Computed values

adsorbate-free Ir(111), band of the antisymmetric C-H stretch of CH3 bonded to N (the 2nd highest in wavenumber of 3 such; 8 modes per cell) at the reacting site after the step Hf(NMe2)4 → Hf(NMe2)3* + NMe2*, slab model with a cell area of 1.0 nm²
functional: PBEsol
remark: not checked against measurements; the product may have lower forms
IR intensity per cell with the field normal to the surface: 43 km/mol

hydroxylated monoclinic HfO2(001), with 7.6 bridging OH per nm², band of the O-H stretch of OH bonded to two Hf (the higher in wavenumber of 2 such; one mode per cell) at the reacting site after the step O-H* + O-MoO2Cl* → (O)2MoO2* + HCl (earlier: MoO2Cl2 binds at O-H and loses Cl as HCl), 1.1 nm² cell
functional: PBEsol
remark: not checked against measurements; the product may have lower forms
IR intensity per cell with the field normal to the surface: 14 km/mol

a-InGaZnO4 (6.9 OH/nm²), band of the bend of OH bonded to Ga and W (the higher in wavenumber of 2 such; one mode per cell) at the reacting site before the step O-WF5* + H2O → O-WF4(OH)* + HF (earlier: WF6 binds at O-H and loses F as HF), slab model with a cell area of 1.2 nm²
functional: rev-vdW-DF2
remark: not checked against measurements; one small patch, and a learned potential made the glass
IR intensity per cell with the field normal to the surface: 16 km/mol

2×1-reconstructed (100) face of silicon with one hydrogen atom chemisorbed on every dimer atom, band of the skeletal bend at C bonded to two C and O (mixed with the skeletal bend at Ir bonded to four O and Si; the 4th highest in wavenumber of 4 such; 2 modes per cell) at the reacting site after the step Si-H* + Ir(acac)3 → Si-Ir(acac)2* + Hacac, slab model with a cell area of 1.2 nm²
functional: PBEsol
remark: not checked against measurements; the product may have lower forms
IR intensity per cell with the field normal to the surface: 0.3 km/mol